Simulation summary

r2SCAN+rVV10 gives Sn5Hf3S12 in R-3m, rhombohedral (element: Sn) a ¹¹⁹Sn IS range over all sites of 2.18 mm/s and a ΔEQ(¹¹⁹Sn) of 1.68 mm/s.